InGaZnO₄ (amorphous), Ga atom (bonded to 5 O; 3.98 Å from the defect) at interstitial H (charge -1; as H on metal; nearest metals Zn at 1.6 Å, In at 1.9 Å, Zn at 2.6 Å, Ga at 3.0 Å and In at 3.3 Å) by r2SCAN meta-GGA (remark: such values missed their lab check; a learned potential made the glass; usually not the lowest form at this charge; the sign means little, as η is near 1) => quadrupole coupling C_Q of ⁷¹Ga -13.3 MHz, field-gradient asymmetry η 0.90
amorphous In-Ga-Zn oxide (In:Ga:Zn = 1:3:2), Ga atom (neighbours O at 1.81, 1.82 and 1.84 Å; H at 1.72 Å; nearest metal Zn at 2.94 Å; 1.72 Å from the defect) at an O vacancy holding one H (charge +1; as H on metal; the missing O was bonded to 1 In and 2 Ga; nearest metals Ga at 1.9 Å, Ga at 1.9 Å, In at 2.7 Å, Zn at 3.4 Å and In at 3.5 Å) by HSE06 on r²SCAN geometries (remark: such values missed their lab check; a learned potential made the glass) => quadrupole coupling C_Q of ⁷¹Ga 27.9 MHz, field-gradient asymmetry η 0.68
amorphous In-Ga-Zn oxide (In:Ga:Zn = 2:2:1), Ga atom (bonded to 5 O; 2.67 Å from the defect) at interstitial H (charge -1; as a hydroxyl; nearest metals Ga at 2.7 Å, Zn at 2.7 Å, In at 2.9 Å, In at 2.9 Å and In at 3.1 Å) by HSE06 on r²SCAN geometries (remark: such values missed their lab check; a learned potential made the glass; metals trap two of the electrons, and in HSE06 such forms are almost never as stable as charge +1) => quadrupole coupling C_Q of ⁷¹Ga 14.8 MHz
amorphous Ga2O3, Ga atom (bonded to 5 O; 2.81 Å from the defect) at interstitial H (charge -1; as H on metal; nearest metals Ga at 1.6 Å, Ga at 1.9 Å, Ga at 2.8 Å, Ga at 2.9 Å and Ga at 2.9 Å) by HSE06 on r²SCAN geometries (remark: such values missed their lab check; a learned potential made the glass; usually not the lowest form at this charge) => quadrupole coupling C_Q of ⁷¹Ga 12.6 MHz